C54 TiSi₂(001)/bcc Ta(110) coincidence interface with Al at a substitutional Ti site, most stable site, one solute atom per 1.18 nm², matched at 6:15 surface cells, rotated by 10.7°, Ta strained by 1.6% and 0.2%, with a the shortest axis and c the longest
functional: r²SCAN
remark: an idealized interface, with no sites tried inside the Ta
solute-to-nearest-Si distance for the Al solute: 2.51 Å
solute-to-nearest-Ta distance for the Al solute: 2.71 Å
solute-to-nearest-Ti distance for the Al solute: 2.88 Å
net Bader charge of the Al solute: 1.21 e
V_Voronoi of the Al solute: 16.1 Å³